HSE06 run on Be3SiB2 (space group P4_2/nmc) finished: calculated lowest direct bandgap = 0.94 eV
r2SCAN run on Ba2SnO3 (space group P2_1/c) finished: ρ = 5.80 g/cm^3, energy above the convex hull of competing phases = 39 meV/atom, crystal binding energy relative to isolated atoms = 5.05 eV/atom